Calculated properties

Within r2SCAN+rVV10, C20H14Te2 [C2/c, no. 15] is found to have an electron eff. mass (20° off the (100) normal) of 3.0 m_0, an effective mass of electrons at an angle of 20° to the crystallographic c axis of 11 m_0 and a m_e*[010] of 25 m_0.

Ba2CmTaO6 [R-3, no. 148] was studied in r2SCAN meta-GGA, where its in-plane (ab) electron effective mass equals 1.0 m_0 and its electron m* (∥ c) equals 0.92 m_0.

Cs2Li4BiSb [Pmm2, no. 25] was studied in r2SCAN+rVV10, where its m_e*[010] equals 0.21 m_0, its electron m* (∥ c) equals 0.23 m_0 and its electron effective mass m_e* along the a direction equals 0.32 m_0.

Ba2VO(PO4)2 [C2/c, no. 15] was studied in r2SCAN+U, where its m_e* (5° from [100]) equals 33 m_0 and its m_e*[010] equals 34 m_0.

Within r2SCAN+rVV10, LiSO3F (lithium fluorosulfate) [C2/m, no. 12] is found to have an effective electron mass at 14° to the ab-plane normal of 0.59 m_0, a m_e* (14° from [100]) of 0.68 m_0 and a m_e*[010] of 0.68 m_0.

Within r2SCAN+rVV10, AgPuH2Br8 [P-1, no. 2] is found to have a conduction-band effective mass 5° off the ac-plane normal of 2.0 m_0, a m_e* (5° from [100]) of 2.9 m_0 and an electron m* (∥ c) of 22 m_0.

Within r2SCAN meta-GGA, NaCrNpO6 [C2/c] is found to have a m_e*[010] of 43 m_0.

Within r2SCAN meta-GGA, RbK2AgO2 [Pnnm] is found to have a m_e*[010] of 0.68 m_0, an electron effective mass m_e* along the a direction of 1.0 m_0 and an electron m* (∥ c) of 1.1 m_0.

Li10ZnP4S16 [P1] was studied in r2SCAN meta-GGA, where its m_e*[010] equals 0.64 m_0, its effective mass of electrons at an angle of 13° to the crystallographic c axis equals 1.3 m_0 and its electron eff. mass (13° off the (100) normal) equals 6.9 m_0.

Within r2SCAN+rVV10, C24H8O6 [P2_1/c, no. 14] is found to have an effective electron mass at 19° to the [101] direction of 1.0 m_0, a m_e*[010] of 2.8 m_0 and an effective electron mass at 33° to the [10−1] direction of 2.9 m_0.

Within r2SCAN+U, CoFeAlO4 [P41] is found to have an in-plane (ab) electron effective mass of 14 m_0 and an electron m* (∥ c) of 13 m_0.

Na2LiPaSe4 [P2/m, no. 10] was studied in r2SCAN+rVV10, where its m_e*[010] equals 4.4 m_0 and its effective electron mass m*_e (∥ [101]) equals 12 m_0.

Rb2Gd2TeS3 [P3m1, no. 156] was studied in r2SCAN+rVV10, where its in-plane (ab) electron effective mass equals 0.66 m_0 and its electron m* (∥ c) equals 0.82 m_0.

Within r2SCAN+U, RbNi(SeO4)2 [R-3, no. 148] is found to have an in-plane (ab) electron effective mass of 4.9 m_0 and an electron m* (∥ c) of 43 m_0.

SrCaMnO4 [I4mm, no. 107] was studied in r2SCAN+U, where its in-plane (ab) electron effective mass equals 0.29 m_0.

Within r2SCAN+rVV10, C26H20B2Br2N4O4 [P-1, no. 2] is found to have an electron effective mass m_e* along the a direction of 3.3 m_0.